Calculated properties

* silicon-I, interstitial Pd atom, uncharged defects, concentration 1×10^20 cm^-3: r2SCAN + T-matrix and Boltzmann transport (remark: this method missed its lab check; rough, as an atom is too loosely held to be harmonic) defect contribution to the mean phonon scattering rate at 1 THz 30 ns⁻¹, defect contribution to the mean phonon scattering rate at 1.5 THz 24 ns⁻¹, defect contribution to the mean phonon scattering rate at 2 THz 12 ns⁻¹, defect contribution to the mean phonon scattering rate at 3 THz 20 ns⁻¹, defect contribution to the mean phonon scattering rate at 4 THz 70 ns⁻¹, defect contribution to the mean phonon scattering rate at 6 THz 99 ns⁻¹
* β-gallium oxide in C2/m, #12, interstitial Ni atom, defect charge +2, spin moment 2 μ_B, concentration 1·10²⁰ cm⁻³, neglecting scattering by free electrons and holes: r2SCAN + T-matrix and Boltzmann transport (remark: this method missed its lab check on dopants that give free carriers; the defect's scattering is probably a little low; leaves out scattering by the defect's spin or reorientation) defect contribution to the mean phonon scattering rate at 1.5 THz 4.4 ns⁻¹, defect contribution to the mean phonon scattering rate at 2 THz 19 ns⁻¹, defect contribution to the mean phonon scattering rate at 3 THz 130 ns⁻¹, defect contribution to the mean phonon scattering rate at 4 THz 140 ns⁻¹, defect contribution to the mean phonon scattering rate at 6 THz 140 ns⁻¹
* zinc-blende gallium antimonide, Ga-site Na, 1×10²⁰ cm⁻³ defects in the -2 charge state, Na displaced on relaxation into an interstitial–vacancy-like pair, without phonon–carrier scattering: PBEsol (partly with r2SCAN force constants) + T-matrix and Boltzmann transport (remark: the same calculation in r2SCAN missed its lab check on dopants that give free carriers; the defect's scattering is probably a little low; from a small supercell, whose images affect the defect strongly; the host's gap nearly or wholly closes in this functional) defect contribution to the mean phonon scattering rate at 0.5 THz 0.57 ns⁻¹, defect contribution to the mean phonon scattering rate at 1 THz 30 ns⁻¹, defect contribution to the mean phonon scattering rate at 1.5 THz 81 ns⁻¹, defect contribution to the mean phonon scattering rate at 2 THz 110 ns⁻¹, defect contribution to the mean phonon scattering rate at 3 THz 70 ns⁻¹
* wurtzite ZnO in P63mc, Co on Zn's site, neutral, 3 unpaired electrons, 1e20 defects/cm³: PBEsol (partly with r2SCAN force constants) + T-matrix and Boltzmann transport (remark: the same calculation in r2SCAN missed its lab check; leaves out scattering by the defect's spin or reorientation; the change in the bonds probably reaches beyond the atoms calculated; the longest shear waves are probably too slow; sensitive to a small gap between the defect's levels) defect contribution to the mean phonon scattering rate at 0.5 THz 0.0024 ns⁻¹, defect contribution to the mean phonon scattering rate at 1 THz 0.038 ns⁻¹
* beta-silicon nitride, interstitial Pt atom, uncharged defects, concentration 1×10^20 cm^-3: r2SCAN + T-matrix and Boltzmann transport (remark: this method missed its lab check; the change in the bonds probably reaches beyond the atoms calculated; this method makes the pure crystal's conductivity far too high) defect contribution to the mean phonon scattering rate at 2 THz 92 ns⁻¹, defect contribution to the mean phonon scattering rate at 3 THz 14 ns⁻¹, defect contribution to the mean phonon scattering rate at 4 THz 13 ns⁻¹, defect contribution to the mean phonon scattering rate at 6 THz 39 ns⁻¹, defect contribution to the mean phonon scattering rate at 8 THz 99 ns⁻¹, defect contribution to the mean phonon scattering rate at 12 THz 77 ns⁻¹
* 4H-silicon carbide, C-site Ti, 4H polytype, C(h) site, +1 charge state, 1 unpaired electron, off-site Ti akin to an interstitial adjacent to a vacancy, 1×10^20 cm⁻³ defects, no phonon–carrier scattering: PBEsol (partly with r2SCAN force constants) + T-matrix and Boltzmann transport (remark: the same calculation in r2SCAN missed its lab check on dopants that give free carriers; the defect's scattering is probably a little low; leaves out scattering by the defect's spin or reorientation; from a small supercell, whose images affect the defect strongly) defect contribution to the mean phonon scattering rate at 2 THz 0.77 ns⁻¹, defect contribution to the mean phonon scattering rate at 3 THz 5.5 ns⁻¹, defect contribution to the mean phonon scattering rate at 4 THz 46 ns⁻¹, defect contribution to the mean phonon scattering rate at 6 THz 140 ns⁻¹, defect contribution to the mean phonon scattering rate at 8 THz 210 ns⁻¹, defect contribution to the mean phonon scattering rate at 12 THz 200 ns⁻¹
* cubic diamond (carbon), Ca substitutional, uncharged defects, concentration 1×10^20 cm^-3: PBEsol (partly with r2SCAN force constants) + T-matrix and Boltzmann transport (remark: the same calculation in r2SCAN missed its lab check; rough, as its electronic state depends on the k-points; the force constants are rough; sensitive to a small gap between the defect's levels) defect contribution to the mean phonon scattering rate at 4 THz 4.4 ns⁻¹, defect contribution to the mean phonon scattering rate at 6 THz 25 ns⁻¹, defect contribution to the mean phonon scattering rate at 8 THz 290 ns⁻¹, defect contribution to the mean phonon scattering rate at 12 THz 130 ns⁻¹, defect contribution to the mean phonon scattering rate at 16 THz 160 ns⁻¹, defect contribution to the mean phonon scattering rate at 24 THz 140 ns⁻¹
* ZB gallium arsenide, Ga-site Ti, neutral charge state, 1 unpaired electron, defect concentration 1 × 10²⁰ cm⁻³: r2SCAN + T-matrix and Boltzmann transport (remark: this method missed its lab check; leaves out scattering by the defect's spin or reorientation) defect contribution to the mean phonon scattering rate at 0.5 THz 0.069 ns⁻¹, defect contribution to the mean phonon scattering rate at 1 THz 1.4 ns⁻¹, defect contribution to the mean phonon scattering rate at 1.5 THz 12 ns⁻¹, defect contribution to the mean phonon scattering rate at 2 THz 59 ns⁻¹, defect contribution to the mean phonon scattering rate at 3 THz 33 ns⁻¹, defect contribution to the mean phonon scattering rate at 4 THz 3.0 ns⁻¹
* zinc-blende boron nitride, B-site Zr, neutral charge state, 1 unpaired electron, defect concentration 1 × 10²⁰ cm⁻³: PBEsol (partly with r2SCAN force constants) + T-matrix and Boltzmann transport (remark: the same calculation in r2SCAN missed its lab check; leaves out scattering by the defect's spin or reorientation; from a small supercell, whose images affect the defect strongly; the force constants are rough; sensitive to a small gap between the defect's levels) defect contribution to the mean phonon scattering rate at 3 THz 150 ns⁻¹, defect contribution to the mean phonon scattering rate at 4 THz 69 ns⁻¹, defect contribution to the mean phonon scattering rate at 6 THz 160 ns⁻¹, defect contribution to the mean phonon scattering rate at 8 THz 66 ns⁻¹, defect contribution to the mean phonon scattering rate at 12 THz 120 ns⁻¹, defect contribution to the mean phonon scattering rate at 16 THz 140 ns⁻¹
* monoclinic hafnium oxide in P2₁/c, #14, Hf-site Cr, defect charge -1, spin moment 3 μ_B, concentration 1·10²⁰ cm⁻³, neglecting scattering by free electrons and holes: HSE06 (partly with r2SCAN force constants) + T-matrix and Boltzmann transport (remark: the same calculation in r2SCAN missed its lab check on dopants that give free carriers; the defect's scattering is probably a little low; leaves out scattering by the defect's spin or reorientation; the host's anharmonic force constants fit less well than usual) defect contribution to the mean phonon scattering rate at 1.5 THz 1.3 ns⁻¹, defect contribution to the mean phonon scattering rate at 2 THz 4.0 ns⁻¹, defect contribution to the mean phonon scattering rate at 3 THz 28 ns⁻¹, defect contribution to the mean phonon scattering rate at 4 THz 54 ns⁻¹, defect contribution to the mean phonon scattering rate at 6 THz 60 ns⁻¹, defect contribution to the mean phonon scattering rate at 8 THz 100 ns⁻¹
* zinc-blende aluminum arsenide, As-site Ge, defect charge +1, spin moment 2 μ_B, concentration 1·10²⁰ cm⁻³, neglecting scattering by free electrons and holes: r2SCAN + T-matrix and Boltzmann transport (remark: this method missed its lab check on dopants that give free carriers; the defect's scattering is probably a little low; leaves out scattering by the defect's spin or reorientation; rough, as its electronic state depends on the k-points; sensitive to a small gap between the defect's levels) defect contribution to the mean phonon scattering rate at 0.5 THz 0.069 ns⁻¹, defect contribution to the mean phonon scattering rate at 1 THz 1.4 ns⁻¹, defect contribution to the mean phonon scattering rate at 1.5 THz 11 ns⁻¹, defect contribution to the mean phonon scattering rate at 2 THz 63 ns⁻¹, defect contribution to the mean phonon scattering rate at 3 THz 82 ns⁻¹, defect contribution to the mean phonon scattering rate at 4 THz 81 ns⁻¹
* rutile SnO2 in P42/mnm, Cu on Sn's site, charge -1, 2 unpaired electrons, no free-carrier scattering, 1e20 defects/cm³: PBEsol (partly with r2SCAN force constants) + T-matrix and Boltzmann transport (remark: the same calculation in r2SCAN missed its lab check on dopants that give free carriers; the defect's scattering is probably a little low; leaves out scattering by the defect's spin or reorientation) defect contribution to the mean phonon scattering rate at 1.5 THz 0.73 ns⁻¹, defect contribution to the mean phonon scattering rate at 2 THz 2.5 ns⁻¹, defect contribution to the mean phonon scattering rate at 3 THz 39 ns⁻¹, defect contribution to the mean phonon scattering rate at 4 THz 51 ns⁻¹, defect contribution to the mean phonon scattering rate at 6 THz 57 ns⁻¹, defect contribution to the mean phonon scattering rate at 8 THz 27 ns⁻¹